Simulation summary

| compound | space group | functional | result |
|---|---|---|---|
| SrNbAsO6 | P312, #149 | r²SCAN | largest electro-optic tensor element r_ij 5.01 pm/V; maximum electro-optic figure of merit n³r 42.8 pm/V; largest electro-optic n³r normalised to the permittivity along the field 2.58 pm/V |
| cesium tetraperoxotantalate(V) | I-42m, #121 | r²SCAN | largest electro-optic tensor element r_ij 1.56 pm/V; maximum electro-optic figure of merit n³r 7.09 pm/V; largest electro-optic n³r normalised to the permittivity along the field 0.74 pm/V |
| γ-phosphorus(V) nitride | Imm2, #44 | r²SCAN | largest electro-optic tensor element r_ij 2.65 pm/V; maximum electro-optic figure of merit n³r 26.1 pm/V; largest electro-optic n³r normalised to the permittivity along the field 3.03 pm/V |
| zinc beryllium telluride ZnBeTe2 | I-42d, #122 | r²SCAN and r²SCAN+rVV10 | largest electro-optic tensor element r_ij 1.96 pm/V; maximum electro-optic figure of merit n³r 39.5 pm/V; largest electro-optic n³r normalised to the permittivity along the field 4.23 pm/V |
| InGeAsS | P3m1, #156 | r²SCAN and r²SCAN+rVV10 | largest electro-optic tensor element r_ij 6.52 pm/V; maximum electro-optic figure of merit n³r 142 pm/V; largest electro-optic n³r normalised to the permittivity along the field 16.8 pm/V |
| Na2ZnGe2S6 | Cc | r²SCAN | largest electro-optic tensor element r_ij 2.14 pm/V; maximum electro-optic figure of merit n³r 19.3 pm/V; largest electro-optic n³r normalised to the permittivity along the field 2.49 pm/V |
| calcium gallium rhodium oxide Ca2GaRhO5 | Cmc21, #36 | r²SCAN | largest electro-optic tensor element r_ij 1.06 pm/V; maximum electro-optic figure of merit n³r 9.17 pm/V; largest electro-optic n³r normalised to the permittivity along the field 0.70 pm/V |
| yttrium tungsten nitride YWN3 | R3c, #161 | r²SCAN | largest electro-optic tensor element r_ij 16.7 pm/V; maximum electro-optic figure of merit n³r 547 pm/V; largest electro-optic n³r normalised to the permittivity along the field 15.2 pm/V |
| Ca8N4Se | F-43m, #216 | r²SCAN | largest electro-optic tensor element r_ij 3.85 pm/V; maximum electro-optic figure of merit n³r 84.6 pm/V; largest electro-optic n³r normalised to the permittivity along the field 5.46 pm/V; index of refraction (n) 2.802 |
| Ge2SeS3 | Cm | r²SCAN and r²SCAN+rVV10 | largest electro-optic tensor element r_ij 0.54 pm/V; maximum electro-optic figure of merit n³r 4.24 pm/V; largest electro-optic n³r normalised to the permittivity along the field 0.93 pm/V |
| magnesium zinc oxide MgZnO2 | P3m1, #156 | r²SCAN | largest electro-optic tensor element r_ij 1.78 pm/V; maximum electro-optic figure of merit n³r 12.5 pm/V; largest electro-optic n³r normalised to the permittivity along the field 1.19 pm/V |
| scandium indium selenide ScInSe3 | Cmc21, #36 | r²SCAN and r²SCAN+rVV10 | largest electro-optic tensor element r_ij 2.02 pm/V; maximum electro-optic figure of merit n³r 57.1 pm/V; largest electro-optic n³r normalised to the permittivity along the field 2.88 pm/V |
| BiAsN | Cm | r²SCAN and r²SCAN+rVV10 | largest electro-optic tensor element r_ij 6.22 pm/V; maximum electro-optic figure of merit n³r 289 pm/V; largest electro-optic n³r normalised to the permittivity along the field 23.6 pm/V |
| KVO2(SO4) | P212121, #19 | r²SCAN | largest electro-optic tensor element r_ij 0.54 pm/V; maximum electro-optic figure of merit n³r 3.10 pm/V; largest electro-optic n³r normalised to the permittivity along the field 0.44 pm/V |
| Ba2LaAlS5 | Cmc21 | r²SCAN and r²SCAN+rVV10 | largest electro-optic tensor element r_ij 2.08 pm/V; maximum electro-optic figure of merit n³r 21.9 pm/V; largest electro-optic n³r normalised to the permittivity along the field 1.97 pm/V |
| AgGaTeSe | Cc, #9 | r²SCAN and r²SCAN+rVV10 | largest electro-optic tensor element r_ij 8.19 pm/V; maximum electro-optic figure of merit n³r 220 pm/V; largest electro-optic n³r normalised to the permittivity along the field 19.1 pm/V |
| Cd3Se2S | Cc, #9 | r²SCAN and r²SCAN+rVV10 | largest electro-optic tensor element r_ij 4.21 pm/V; maximum electro-optic figure of merit n³r 64.5 pm/V; largest electro-optic n³r normalised to the permittivity along the field 6.73 pm/V |
| barium niobium fluoride BaNb2F12 | P1, #1 | r²SCAN | largest electro-optic tensor element r_ij 3.12 pm/V; maximum electro-optic figure of merit n³r 10.0 pm/V; largest electro-optic n³r normalised to the permittivity along the field 1.78 pm/V |
| calcium magnesium tungsten nitride Ca2MgWN4 | Pmn21, #31 | r²SCAN | largest electro-optic tensor element r_ij 1.20 pm/V; maximum electro-optic figure of merit n³r 12.3 pm/V; largest electro-optic n³r normalised to the permittivity along the field 1.15 pm/V |
| CaLa4Si3O13 | P63, #173 | r²SCAN | largest electro-optic tensor element r_ij 1.35 pm/V; maximum electro-optic figure of merit n³r 8.81 pm/V; largest electro-optic n³r normalised to the permittivity along the field 0.65 pm/V |
| germanium(IV) oxide | C2, #5 | r²SCAN | largest electro-optic tensor element r_ij 1.53 pm/V; maximum electro-optic figure of merit n³r 6.44 pm/V; largest electro-optic n³r normalised to the permittivity along the field 1.29 pm/V |
| Mo2Te3Se | P3m1, #156 | r²SCAN and r²SCAN+rVV10 | largest electro-optic tensor element r_ij 2.72 pm/V; maximum electro-optic figure of merit n³r 65.3 pm/V; largest electro-optic n³r normalised to the permittivity along the field 7.69 pm/V |
| BaGa2As2O7 | R32, #155 | r²SCAN | largest electro-optic tensor element r_ij 2.26 pm/V; maximum electro-optic figure of merit n³r 12.6 pm/V; largest electro-optic n³r normalised to the permittivity along the field 1.05 pm/V |
| CaMg2MoN4 | Pmn21 | r²SCAN | largest electro-optic tensor element r_ij 1.28 pm/V; maximum electro-optic figure of merit n³r 14.3 pm/V; largest electro-optic n³r normalised to the permittivity along the field 1.29 pm/V |
| Ag2Ga2Te3S | C2, #5 | r²SCAN and r²SCAN+rVV10 | largest electro-optic tensor element r_ij 6.63 pm/V; maximum electro-optic figure of merit n³r 181 pm/V; largest electro-optic n³r normalised to the permittivity along the field 15.3 pm/V |
| cadmium beryllium selenide CdBeSe2 | Pmc21, #26 | r²SCAN | largest electro-optic tensor element r_ij 2.34 pm/V; maximum electro-optic figure of merit n³r 35.8 pm/V; largest electro-optic n³r normalised to the permittivity along the field 3.77 pm/V |
| alpha-Ca(BH4)2 | Fddd | r²SCAN | largest electro-optic tensor element r_ij 0.00 pm/V; maximum electro-optic figure of merit n³r 0.00 pm/V; largest electro-optic n³r normalised to the permittivity along the field 0.00 pm/V |
| iridium tantalum oxide IrTaO4 | I41md, #109 | r²SCAN | largest electro-optic tensor element r_ij 2.76 pm/V; maximum electro-optic figure of merit n³r 60.8 pm/V; largest electro-optic n³r normalised to the permittivity along the field 3.25 pm/V |
| SrAlSiN3 | P21, #4 | r²SCAN | largest electro-optic tensor element r_ij 1.57 pm/V; maximum electro-optic figure of merit n³r 15.2 pm/V; largest electro-optic n³r normalised to the permittivity along the field 1.37 pm/V |
| PtSiS | Pca21, #29 | r²SCAN | largest electro-optic tensor element r_ij 0.45 pm/V; maximum electro-optic figure of merit n³r 22.7 pm/V; largest electro-optic n³r normalised to the permittivity along the field 1.21 pm/V |
| mercury zinc sulfide HgZn3S4 | P-43m, #215 | r²SCAN | largest electro-optic tensor element r_ij 4.93 pm/V; maximum electro-optic figure of merit n³r 74.7 pm/V; largest electro-optic n³r normalised to the permittivity along the field 6.94 pm/V; index of refraction (n) 2.475 |
| Ba4GeSiS8 | Pmc21 | r²SCAN and r²SCAN+rVV10 | largest electro-optic tensor element r_ij 0.75 pm/V; maximum electro-optic figure of merit n³r 7.81 pm/V; largest electro-optic n³r normalised to the permittivity along the field 0.59 pm/V |